1. SrLa4Te5 (I4/mmm): r²SCAN+rVV10 average interband ε₂ between 800 and 2500 nm 5.0
2. EuInBr3 (Cmcm): r²SCAN+rVV10 NN Eu–Br separation 2.98 Å, NN In–Br separation 3.20 Å
3. C₂₀H₃₂Ag₂N₆O₆P₂ (P-1): r²SCAN+rVV10 pressure derivative of the band gap -140 meV/GPa, computed hydrostatic deformation potential of the gap (dE_g/dlnV) 2.61 eV, computed dE_g^dir/d ln V 2.57 eV, bulk modulus 18.6 GPa
4. calcium rhenium oxide (Ca₁₁Re₄O₂₄) (I4₁): HSE maximum absolute local magnetic moment on Re (atomic-sphere integration) 0.40 μ_B
5. K2EuP4O12 (I-4): r²SCAN m_n* parallel to the (001) plane 0.52 m_e, effective mass of electrons along the crystallographic c axis 0.56 m_e
6. Y-Sc-Zn compound Y₄ScZn₅ (P4/mmm): r²SCAN 4d orbital population per Y atom (occupied states) 2.5, occupied Y 4d band centre relative to E_F -1.75 eV, 3d orbital population per Sc atom (occupied states) 2.1, occupied Sc 3d band centre relative to E_F -1.48 eV, 3d orbital population per Zn atom (occupied states) 9.9, occupied Zn 3d band centre relative to E_F -7.19 eV
7. CaYB12 (Fm-3m): r²SCAN unscreened Drude plasma energy 4.10 eV, lowest plasmon energy ħω_pl 1.55 eV, interband transition threshold 0.38 eV, photon-energy span of the clear window above the plasmon 0.73 eV, percentage of solar radiation absorbed by an opaque slab 59 %, T_vis of a 10 nm film 79 %
8. Mg-Zn-Ga compound Mg₂Zn₅Ga₄ (Immm): r²SCAN (remark: elastically unstable) second-order elastic constant C11 129 GPa, second-order elastic constant C12 46.7 GPa, second-order elastic constant C13 39.1 GPa, second-order elastic constant C22 89.1 GPa, second-order elastic constant C23 49.4 GPa, second-order elastic constant C33 91.7 GPa
9. RbMnBr₃ (rubidium manganese bromide) (P6₃cm): HSE computed minimum direct band gap 4.74 eV
10. La8CoRh2Ir (P2/m): r²SCAN NN La–Co separation 2.72 Å, NN La–Rh separation 2.84 Å, NN La–Ir separation 2.85 Å
11. rubidium potassium mercury arsenide (Rb₂K₂HgAs₂) (R-3m): r²SCAN+rVV10 E_hull 4 meV atom⁻¹, cohesion energy 2.02 eV/atom, mass per unit volume 3.62 g/cm3, DFT+SOC formation energy -0.550 eV/atom
12. Hf-V-Ga compound Hf₃V₂Ga₆ (Pmmn): r²SCAN 4p orbital population per Ga atom (occupied states) 2.3, occupied Ga 4p band centre relative to E_F -3.31 eV
13. TlH₃F₄ (R-3c): r²SCAN shifted to the HSE06 gap refractive index at 589 nm (E ⊥ c) 1.56, c-axis refractive index at 589 nm 1.54
14. Ca-Ag compound Ca₅Ag₄ (C2/m): r²SCAN B_0 32 GPa
15. Zr-Ti-Nb compound Zr₂TiNb (Fm-3m): r²SCAN reflectance at a wavelength of 450 nm 44 %, reflectance at a wavelength of 550 nm 43 %, reflectance at a wavelength of 633 nm 50 %, reflectance at a wavelength of 650 nm 52 %
16. Sr-Ca-Ag-Bi compound SrCaAg₂Bi₂ (P-3m1): r²SCAN+rVV10 4d orbital population per Ag atom (occupied states) 9.9, occupied Ag 4d band centre relative to E_F -5.50 eV, 6s orbital population per Bi atom (occupied states) 1.8, occupied Bi 6s band centre relative to E_F -11.52 eV, 6p orbital population per Bi atom (occupied states) 4.6, occupied Bi 6p band centre relative to E_F -2.73 eV
17. Mn-Cu-Al compound MnCuAl₂ (P4/mmm): r²SCAN DOS at the Fermi level 0.34 per eV per atom
18. chalcopyrite magnesium silicon arsenide: r²SCAN with spin–orbit coupling depth of the split-off band below the valence-band maximum 0.28 eV, spin splitting ΔE_VB 4 meV, linear spin-splitting coefficient for holes 0.18 eV Å, energy separation of the spin-split conduction bands 0.00 meV
19. Sr-Ag compound SrAg (Pnma): r²SCAN mean Bader charge on strontium atoms 1.29 e, mean Bader charge on silver atoms -1.29 e
20. Pd-Cu-Al compound PdCuAl₂ (Fm-3m): r²SCAN partial DOS of Pd 4d states at E_F per eV and Pd atom 0.11, partial DOS of Cu 3d states at E_F per eV and Cu atom 0.057, partial DOS of Al 3p states at E_F per eV and Al atom 0.22
21. strontium palladium germanide (Sr₃Pd₄Ge₄) (Immm): r²SCAN interband imaginary permittivity ε″ at 0.5 eV 48, interband imaginary permittivity ε″ at 0.75 eV 37, interband imaginary permittivity ε″ at 1 eV 29, interband imaginary permittivity ε″ at 1.25 eV 24, interband imaginary permittivity ε″ at 1.5 eV 19, interband imaginary permittivity ε″ at 2 eV 8.1
22. ZnRhF6 (P-31c): r²SCAN valence-band separation E_v1 − E_v2 within the VBM spin channel 0.00 eV
23. mercury cadmium sulfide (Hg₂CdS₃) (Cc): r²SCAN+rVV10 second-order elastic constant C11 86.3 GPa, second-order elastic constant C12 52.5 GPa, second-order elastic constant C13 47.8 GPa, second-order elastic constant C22 86.4 GPa, second-order elastic constant C23 48.0 GPa, second-order elastic constant C33 91.7 GPa
24. Zr-Ta-Ga compound Zr₃Ta₂Ga₃ (P6₃/mcm): r²SCAN second-order elastic constant C11 275 GPa, second-order elastic constant C12 106 GPa, second-order elastic constant C13 59.4 GPa, second-order elastic constant C33 305 GPa, second-order elastic constant C44 84.4 GPa